Calculated properties

According to r2SCAN, H_i in the interfacial region of SiO2 on Si(110) (bonded to 1 O (charge +1) or 1 Si (charge -1), 0.0 Å into Si from interface 2) (remark: one site in one model; a metastable level in HSE06; its depth differs with its charge; the same calculation in HSE06 missed its lab check) has a defect level (+1/0) above EV of silicon of 0.69 eV.